First-principles data

DD-RSH-CAM run on cubic aluminium phosphide, Ni-on-Al substitution (NiAl) (remark: this charge state isn't settled) finished: shortest Ni–P bond length, q = +1 = 2.37 Å, magnitude of the Ni displacement from its lattice site for defect charge +1 = 0.07 Å, shortest Ni–P bond length, q = 0 = 2.38 Å, magnitude of the Ni displacement from its lattice site for defect charge 0 = 0.06 Å, shortest Ni–P bond length, q = -1 = 2.39 Å, magnitude of the Ni displacement from its lattice site for defect charge -1 = 0.10 Å
DD-RSH-CAM run on gallium(III) phosphide (GaP), Ni-on-Ga substitution (NiGa) finished: shortest Ni–P bond length, q = 0 = 2.34 Å, magnitude of the Ni displacement from its lattice site for defect charge 0 = 0.10 Å, shortest Ni–P bond length, q = -1 = 2.34 Å, magnitude of the Ni displacement from its lattice site for defect charge -1 = 0.10 Å